Compound, System, Functional, Remark, Isotropic ⁶⁹Ga hyperfine coupling a [MHz], Axial ⁶⁹Ga hyperfine coupling b (A∥ = a + 2b) [MHz]
gallium mononitride, "interstitial rhodium (Rh_i), charge 0, spin 1/2, about C1 symmetry, nucleus: Ga with 3 N at 1.87 to 2.23 Å and 1 Rh at 2.21 Å, 2.21 Å from the atom with the most spin", HSE06 hybrid DFT, the isotropic part lacks core polarization, 59.6, 4.54